- MgHfAs2 in P-3m1, (01-13) surface: r2SCAN meta-GGA work function 3.91 eV